First-principles data

Calculations on one impact of a neutral 8 eV He atom on bare (100) face of W (incidence ⊥ surface, top-layer W 1.36 Å off the incident axis, another W 1.23 Å off it at depth 1.5 Å, slab T = 0 K, depth from the top host atom (+ below, − above)) with r2SCAN molecular dynamics (remark: one trajectory, not a mean) yield a projectile nearest-neighbour distance after 25.4 fs of 1.45 angstrom, a projectile nearest-neighbour distance after 31 fs of 1.43 angstrom, a projectile nearest-neighbour distance after 38.9 fs of 1.91 angstrom, a projectile nearest-neighbour distance after 46.7 fs of 2.13 angstrom, a projectile nearest-neighbour distance after 50.3 fs of 2.52 angstrom and a projectile nearest-neighbour distance after 57.5 fs of 3.55 angstrom.
With transition-state theory on PBE0-D3(BJ) on r2SCAN+rVV10 geometries, we obtain for one N2 molecule in amorphous phase of HfO₂ (remark: not checked against measurements; a learned potential made the glass; for the intact gas, which may also react with the glass; uncertain by an order of magnitude or more; a real film may be far more permeable; in some cells the gas reacts beyond the saddle, or a lower path may be missing, or the gas is partly an ion, which semilocal DFT favours, or the gas only turns or shifts at the saddle) a decadic logarithm of the gas permeability coefficient in mol/(m s Pa), low-concentration limit, 25 °C, median of 5 model cells of -101.4, a decadic logarithm of the gas permeability coefficient in mol/(m s Pa), low-concentration limit, 200 °C, median of 5 model cells of -69.6 and a decadic logarithm of the gas permeability coefficient in mol/(m s Pa), low-concentration limit, 400 °C, median of 5 model cells of -53.4.